First-principles data

When a pair of neutral Cu and Bi atoms in vacuum (lowest electronic state found, relative to the separate atoms) is calculated with scalar-relativistic CCSD(T) (remark: not checked against measurements), the pair potential V(r) at r = 0.8 Å is 520.6 eV, the pair potential V(r) at r = 0.9 Å is 323.0 eV and the pair potential V(r) at r = 1 Å is 202.5 eV.
We ran HSE06//r2SCAN+rVV10 on the removal of one surface atom as H2O(g) on fluorinated α-Al2O3(0001) (15.3 bridging F/nm²) after adsorption of 2.9 HF/nm² (1.37 nm² cell) (remark: not checked against measurements; a rebuilt layer, which a real surface needn't reach; an upper bound) and found that its E_rem, lowest value among the sites found, any ligands sourced from the surface is 1.27 eV.
We ran RPBE//r2SCAN+rVV10 on the reaction O-H* + O-GaMe2* → (O)2GaMe* + CH4 (later ligand exchange; following O-H* + GaMe3 → O-GaMe2* + CH4; the grafted Ga is bonded to one O and one OH of the surface) on amorphous SiO2 with an areal OH density of 4.1 groups/nm² (1.45 nm² cell) (remark: r2SCAN+rVV10 missed its lab check on barriers; one patch of a glass that a learned potential made) and found that its barrier height is 1.24 eV and its reverse barrier from the adsorbed products is 1.58 eV.
When MoHCl2⁻ formation by electron attachment to gas-phase MoH2Cl2 with loss of a neutral hydrogen atom is calculated with PBE0-D3(BJ)//ωB97X-D3(BJ) (remark: not checked against measurements), the thermochemical threshold at 0 K is 0.01 eV.
When adsorbed Ta(HF)NF2 on ε-TaN(10-11) (N termination) is calculated with rev-vdW-DF2 (remark: some starts fell apart, so it may be short-lived), the sum of net atomic Bader charges over the adsorbate is -0.56 e, the adsorption-induced work function change at a coverage of one adsorbate per 1.12 nm² is 0.11 eV and the highest harmonic wavenumber of the adsorbate is 3460 1/cm.
When defect complex V_O + 2 F near the heterointerface of an amorphous HfO2 film on amorphous InGa3Zn2O8 (0.1 Å into the amorphous HfO2 from interface 2) is calculated with r²SCAN (remark: one site in one model; a metastable level in HSE06; the glass itself may hold the carrier; includes a wider rearrangement of the stack; the same calculation in HSE06 missed its lab check), the (+1/0) charge transition level above the VBM of amorphous InGa3Zn2O8 is 0.26 eV.
We ran ωB97M-V//r2SCAN+rVV10 on the reaction SiH4(g) + H* → SiH3* + H2(g) (exchange with a surface group; the molecule's Si atom gives one of its own H atoms to the leaving group, and takes the surface's) at a surface Si atom on Si(110):H (1.25 nm² cell) (remark: not checked against measurements) and found that its activation barrier from the adsorbed state is 2.49 eV, its saddle-point energy relative to the separated reactants is 2.32 eV, its reverse barrier from the adsorbed products is 2.35 eV and its overall activation energy, largest rise from any state to a later one, with desorption included is 2.49 eV.
When an α-In2Se3-like In2S3 homobilayer in AcBbA BcCaB registry (bottom layer tetrahedral side up, top layer tetrahedral side down) (sites lettered from the bottom, anions in capitals, doped by two symmetric gates, carriers at 300 K, atoms held fixed, steps are vacuum above minus below, each extrapolated to the plane midway between the outermost atoms) is calculated with r2SCAN+rVV10 (remark: this method missed its lab check), the step in electrostatic potential with 3×10¹³ free holes per cm² is 1.6 mV, the step in electrostatic potential with 1×10¹³ free holes per cm² is 4.5 mV, the step in electrostatic potential with 0.3×10¹³ free holes per cm² is 9.5 mV, the electrostatic potential jump in the absence of free carriers is 19.6 mV, the potential jump when doped with 0.3×10¹³ e⁻/cm² is 17.5 mV and the potential jump when doped with 1×10¹³ e⁻/cm² is 13.1 mV.
When a freestanding 3.01-nm-thick (110)-oriented thin film of cobalt disilicide (CoSi2) in Fm-3m, #225 (16 atomic layers, 300 K, current along [1-10]) is calculated with PBEsol on rescaled r2SCAN geometries (remark: not checked against measurements), the Sharvin conductance per width GSh/W at a Fermi-level offset of -0.2 eV is 30.2 G₀/nm, the Sharvin conductance per width GSh/W at a Fermi-level offset of -0.1 eV is 28.6 G₀/nm, the Sharvin conductance per width GSh/W at a Fermi-level offset of +0.1 eV is 26.3 G₀/nm and the Sharvin conductance per width GSh/W at a Fermi-level offset of +0.2 eV is 24.5 G₀/nm.
We ran HSE06 on a nearest-neighbor Al_{Si}–O_{i} pair in β-silicon nitride (charge 0, spin 1/2, about C1 symmetry, nucleus: Si with 4 N at 1.71 to 1.81 Å, 2.67 Å from the atom with the most spin) (remark: the isotropic part lacks core polarization) and found that its Fermi-contact hyperfine coupling a for silicon-29 is -21.1 MHz and its silicon-29 dipolar hyperfine coupling constant (A∥ − A_iso)/2 is -2.73 MHz.
We ran B2GP-PLYP-D3(BJ)//ωB97X-D3(BJ) on gaseous In(MeCp) (name: (methylcyclopentadienyl)indium) (remark: not checked against measurements; a structure keeps a stray imaginary mode) and found that its adiabatic ionization potential is 7.48 eV.
When Ga-doped Ge (Fd-3m, 3.12 at.% substitutional Ga, 1.4×10²¹ cm⁻³) (periodic array of neutral dopants, at the undoped r2SCAN lattice) is calculated with r²SCAN (remark: not checked against measurements), the computed lattice-strain contribution to the doping-induced band gap change is 0.000 eV.
When an O atom (of a hydroxyl; neighbours In at 2.24 Å (which has 5 O), In at 2.31 Å (5 O), In at 2.52 Å (6 O); H at 0.971 Å; 0.97 Å from the defect) at interstitial H (charge -1; as a hydroxyl; nearest metals In at 2.7 Å, In at 2.7 Å, In at 2.9 Å, In at 3.1 Å and Zn at 3.1 Å) in amorphous In-Zn oxide (In:Zn = 1:1) is calculated with LAK on r2SCAN geometries (remark: such values missed their lab check; a learned potential made the glass; it may ionize in a larger cell; metals trap two of the electrons, and in HSE06 such forms are almost never as stable as charge +1; includes a lasting rearrangement of the glass), the C_Q(¹⁷O) is -6.06 MHz and the quadrupolar asymmetry is 0.54.
When hydrolysis of the Hf–N bond by liquid water in the Hf(OH)3-NHHf(OH)3 cluster model of an oxidized hafnium nitride surface (3 further explicit waters, in pure water, hydrolysis) is calculated with ωB97M-V/C-PCM//B3LYP-D4 (remark: this method missed its lab check; includes the metal's uptake of water; the metal may hold too few waters; forms with a further bridge, which can be much lower, were left out), the reactant-complex free energy at 25 °C, referenced to the free reactants is -171.4 kJ mol⁻¹, the ΔGTS relative to the free reactants for Hf–N bond scission at 25 °C is -125.4 kJ mol⁻¹ and the Gibbs free energy of the product complex relative to the separated reactants at 25 °C is -227.6 kJ mol⁻¹.
When the gas-phase reaction Hf(MeCp)(OH)3 → Hf(MeCp)(OH)2 + OH is calculated with a collision-limit estimate on CCSD(T)//PBE0-D3(BJ) (remark: not checked against measurements), the log10 of an upper bound on the high-pressure rate constant in s⁻¹ at 200 °C is -39.3, the log10 of an upper bound on the high-pressure rate constant in s⁻¹ at 300 °C is -29.4 and the log10 of an upper bound on the high-pressure rate constant in s⁻¹ at 400 °C is -22.4.
When the reaction Al(CH2CHCH2)I2* → Al(CH2CHCH2)I* + I* on Al/Ir-terminated IrAl(110) is calculated with rev-vdW-DF2 (remark: this method missed its lab check), the energy barrier for the surface reaction from the adsorbed initial state is 0.17 eV and the transition-state energy referenced to the vapour-phase reactant is -3.55 eV.